Compound  Symmetry  Theory  Re ε<sub>r</sub> at 633 nm wavelength  Optical dielectric constant (imaginary part, 633 nm)
ScS  P6<sub>3</sub>/mmc  DFT-r2SCAN  -9.2  8.2
ScZn2  P-62m  DFT-r2SCAN  -3.0  24
SnZnAg  C2/m  DFT-r2SCAN  -20  27
SnZnNi  P4/nmm  DFT-r2SCAN  0.86  15
RuFe<sub>4</sub>Mn  F-43m  DFT-r2SCAN  3.6  27
Cu<sub>2</sub>Mg<sub>5</sub>La  Immm  DFT-r2SCAN  -16  15
AlPd<sub>6</sub>Sc  P4/mmm  DFT-r2SCAN  7.8  29
PtHgRb<sub>2</sub>Br<sub>6</sub>  Fm-3m  r²SCAN+rVV10  -2.0  2.0
Rh<sub>2</sub>BaB<sub>2</sub>  Fddd  DFT-r2SCAN  11  17
SrAuZnGe2  I-4m2  DFT-r2SCAN  3.6  15
InZn<sub>4</sub>Rh<sub>5</sub>  P4/mmm  DFT-r2SCAN  -0.63  16
Cu<sub>8</sub>Mg  I4/mmm  DFT-r2SCAN  -12  4.6
AuPd<sub>4</sub>Se  C2/c  DFT-r2SCAN  -6.9  20
Rh<sub>2</sub>NiMg<sub>6</sub>  P4<sub>2</sub>/mnm  DFT-r2SCAN  -4.5  12
AgPt<sub>5</sub>Ca<sub>6</sub>  Cmmm  DFT-r2SCAN  -14  13
Y2Ir2Al  Immm  DFT-r2SCAN  0.21  12
Rh<sub>8</sub>MgCa<sub>3</sub>  R3m  DFT-r2SCAN  -19  18
YRh2P  Cmcm  DFT-r2SCAN  -1.5  21
Zn<sub>2</sub>Au<sub>4</sub>Pd<sub>3</sub>  C2/m  DFT-r2SCAN  -7.9  17
AlAuSr  P4/nmm  DFT-r2SCAN  2.1  16
Sn<sub>4</sub>Au<sub>2</sub>Pt  C2/m  DFT-r2SCAN  -11  26
In<sub>2</sub>Pd<sub>3</sub>Hf  Cmmm  DFT-r2SCAN  -0.44  18
RhTa<sub>2</sub>Te<sub>6</sub>  C2/m  r²SCAN+rVV10  4.4  11
Y<sub>2</sub>SbSe  Pmmn  r²SCAN+rVV10  5.5  4.1
Zr5TaN6  C2/m  DFT-r2SCAN  -17  2.2
Ca2Pt4Ga3Al  P-4m2  DFT-r2SCAN  -13  16
Ga<sub>3</sub>La<sub>7</sub>N<sub>2</sub>  Cmmm  DFT-r2SCAN  -4.6  19
ordered NiGa<sub>0.75</sub>Al<sub>0.25</sub>  P4/mmm  DFT-r2SCAN  2.2  8.4
Pd<sub>2</sub>IrLa<sub>3</sub>  Cmmm  DFT-r2SCAN  4.4  19
Cu<sub>2</sub>Pt<sub>6</sub>Rh  P4<sub>2</sub>/mnm  DFT-r2SCAN  -21  27
Fr4Pa3O10  I4/mmm  DFT-r2SCAN  3.4  0.54
PdAuZn4  C2/m  DFT-r2SCAN  -14  12